Calculated properties

formula & symmetry & case & theory & remark & result \\
\hline
amorphous phase of In-Ga-Zn-O with 4:1:1 cation stoichiometry & - & O atom (neighbours Ga at 1.86 Å (which has 4 O), In at 2.06 Å (6 O), In at 2.17 Å (6 O); 3.73 Å from the defect) at an O vacancy with one H 4.1 Å away (charge -1; as H on metal; the missing O was bonded to 3 In and 1 Ga; the metals nearest to the vacant site are In at 1.6 Å, In at 1.7 Å, In at 2.5 Å, In at 3.3 Å and In at 3.4 Å) & HSE06 ΔSCF on r2SCAN geometries & not checked against measurements; a learned potential made the glass; it may ionize in a larger cell; metals trap two of the electrons, and in HSE06 such forms are almost never as stable as charge +1; without the cell's charged background, about 0.2 eV higher per unit of positive charge & ΔBE(O 1s) relative to the O mean in the defect-free film -0.43 eV \\
amorphous SiBCN containing 8 atomic percent hydrogen (modeled as Si28B24N54C8H10) & - & reaction B-N + HBr → B-Br + H-N of one molecule with one B-N bond, one typical site, d(B–N) = 1.44 Å, attacked B bound to 2 N + 1 C, leaving N to 2 B + 1 Si, ∠(attacked–leaving–neighbor) = 98°, 129° & r2SCAN on r2SCAN+rVV10 geometries & the same calculation in r2SCAN+rVV10 missed its lab check on reaction energies; the glass is a bond-switching model; this glass's gap and easiest reactions may be those of defects; the attacked bond doesn't fully break & reaction energy ΔE referenced to the isolated molecule and the bare glass, negative if favorable 0.92 eV \\
the reaction NiCp(NO)* → Ni(Cp)* + NO* on Ni/Si-terminated NiSi(111) precovered with 7.8 Ni per nm² & - & 1.16 nm² cell & harmonic transition-state theory on rev-vdW-DF2 & this method missed its lab check on clean surfaces' barriers; may be too fast, as any rise to the separated fragments isn't counted & 200 °C forward rate constant, log10(k/s⁻¹) 8.1; 300 °C forward rate constant, log10(k/s⁻¹) 8.9; 400 °C forward rate constant, log10(k/s⁻¹) 9.4; log10 of the probability of reaction per surface impingement from the gas at 300 °C 0.0 \\
amorphous In-Zn mixed oxide with a molar In-to-Zn ratio of 1:1 & - & O atom (bonded to 4 In at 2.13 to 2.40 Å), defect-free, melt-quenched sample 6 & LAK on r2SCAN geometries & such values missed their lab check; a learned potential made the glass & C_Q(¹⁷O) 2.08 MHz \\
Cu(iPr-amd) adsorbed on Al/Cu-terminated θ-CuAl2(101) & - & iPr-amd: N,N'-diisopropylacetamidinate & RPBE//rev-vdW-DF2 & the same calculation in rev-vdW-DF2 missed its lab check on binding energies & harmonic free energy of adsorption at 10 Pa and 200 °C -1.02 eV; harmonic free energy of adsorption at 10 Pa and 300 °C -0.69 eV; harmonic free energy of adsorption at 10 Pa and 400 °C -0.37 eV \\
solid Mo(C5H8N2)(CO)5 (C5H8N2 has SMILES Cn1[c-][n+](C)cc1) & - & molecular crystal, space group Cc, 4 formula units per primitive cell, hypothetical packing copied from the Cr analogue & PBE0-D4//rev-vdW-DF2 & the same calculation in rev-vdW-DF2 missed its lab check on differences between like compounds; melting and decomposition are ignored; this method overstates metal-organics' vapor pressures, on average over tenfold & vapour pressure at 25 °C expressed as log₁₀(p/Pa) 0.5; vapour pressure at 75 °C expressed as log₁₀(p/Pa) 3.0; vapour pressure at 125 °C expressed as log₁₀(p/Pa) 4.8; subl. temp. (VP = 1 mmHg) 329 K \\
bare (100)-oriented TiN surface & - & ordered monolayer of the phosphonic acid C11H25O4P (R-PO(OH)2 → RPO3H* + ½ H2, R = 11-hydroxyundecyl), molecules packed at 4.48 per nm², 2 to a cell & rev-vdW-DF2 & this kind of calculation missed its lab check; such tilts were far too large & average tail tilt angle from the surface normal 39 deg \\
the reaction Hf(NH2)(Cp)* + H* → Hf(NH2)* + CpH* on Hf/N-terminated HfN(100) & - & - & rev-vdW-DF2 & this method puts whole depositions too far uphill & ΔrE for separately adsorbed species 1.92 eV \\
slab of Ge(110) whose top-layer atoms are each capped with one H & - & etch step (*Ge)Ge(OH)3 + H2O(g) + NH3(g) → *GeH + Ge(OH)4(g) + NH3(g) (H2O breaking the last Ge-Ge back bond, with NH3 as the proton's relay; once the site has reacted with 2 H2O), 1.36 nm² slab model & r2SCAN+rVV10 & may include the relief of strain in an etched pit & zero-point energy correction to the reaction energy from separated reactants to separated products -0.03 eV \\
t-phase HfO2 (P42/nmc) with 6.25 cation % La filled layer by layer into adjacent cation planes stacked along [010] of the polar phase and compensating vacancies at 1.56% of the O positions & - & supercell of Hf30La2O63, σij = 0 for all components & r2SCAN+rVV10 & this method missed its lab check; the tetragonal cell is distorted, and is tetragonal only on average & mean static relative permittivity at constant strain 30.6; lowest eigenvalue of the clamped static dielectric tensor 23.2; middle principal static relative permittivity at fixed strain 27.0; highest principal static k value at fixed strain 41.7 \\
F on O's site in amorphous In-Zn oxide (In:Zn = 5:1) & - & at an O site originally bonded to In at 2.04 Å, In at 2.11 Å, In at 2.15 Å & HSE06 (relaxed in HSE06) & a learned potential made the glass; not checked against measurements; one site in one model & Fermi level, counted upwards from the conduction band minimum, at which the ion takes two electrons and parts into a neutral O vacancy and a distant ion (charge +1) 0.88 eV \\
Cl-Si(100) surface (2×1, 1 Cl on each dimer atom) & - & etch step (*Si)2(*SiCl)SnCl → the surface without it + SnCl2(g) (SnCl2 leaving, with its neighbour's Cl; Sn in place of the reacting Si atom), 1.18 nm² slab model & HSE06-D3(BJ)//r2SCAN+rVV10 & r2SCAN+rVV10 missed its lab check on barriers; for the first to leave a perfect terrace; other bonds change too; the saddle may be that of another motion & overall reaction barrier, taken as the greatest climb from any state to a later one on the energy profile including desorption 4.87 eV \\
ruthenium monosilicide (RuSi) & Pm-3m, cubic & vacancy-mediated migration of Co, substitutional on the Si site, paired with V_Si & PBEsol on r2SCAN geometries & not checked against measurements; a structure wasn't relaxed in its final electronic state; may not be converged with the cell's size & Eb(solute–vacancy), with Eb > 0 for attraction 0.04 eV \\
hexagonal lanthana & P-3m1, trigonal & Ge–Ge complex (Ge_La–Ge_La), charge -2, on the O site with 4 La at 2.37 to 2.45 Å, atom: Ge with 3 O at 1.83 to 2.10 Å, part of the defect & DFT (r2SCAN) & - & ground-state Bader charge of Ge 1.22 e \\
loss of one H atom from adsorbed HCHO to the Ru(0001) surface, leaving HCO* and H*, at a C2H5 precoverage of 5.9 per nm² & - & lateral cell area: 1.02 nm² & harmonic transition-state theory on RPBE//rev-vdW-DF2 & the layer rearranges into a higher form than its reference, and a lower one may exist; an adsorbed state may be short-lived & log10 of the reverse rate constant in s⁻¹ at 300 °C, per site at unit coverages 8.1 \\
α-Al2O3 & R-3c & Cl on O's site next to Hf on Al's site, charge +1, spin 1/2, about C1 symmetry, nucleus: Cl with 3 Al at 2.13 to 2.27 Å and 1 Hf at 2.37 Å, part of the defect, 2.37 Å from the atom with the most spin & PBEsol on HSE06 geometries & - & eQV_zz/h for ³⁵Cl 14.1 MHz; integrated spin magnetization in the atom's Voronoi volume 0.072 electrons \\